First-principles data

Calculations on tetrakis(dimethylamido)hafnium adsorbed on a full inhibitor layer of 1-hexyne (bound by BuCCH → C6H9* + ½ H2; 5.4 per nm²) on bare W(110) surface (simulation cell cross-section 1.48 nm²) with optB88-vdW//r²SCAN+rVV10 (remark: not checked against measurements) yield a molecular adsorption energy (negative if bound) of -0.85 eV. Calculations on a Br atom (bonded to Hf, and to Mo of the surface; one of 2 alike) of intact adsorbed HfBr4 on pristine Mo(110) (adsorbed at a surface density of 0.89 × 10¹⁴ per cm²) with r²SCAN on r²SCAN+rVV10 geometries (remark: partly dissociated, with a bond stretched by over 18%) yield a Bader charge of Br (ground state) of -0.63 e, a Bader charge of Br (with the core hole, counting its charge) of -0.06 e and an adsorbate's gain of Bader electrons with the core hole (which overstates the charge transfer) of 0.67.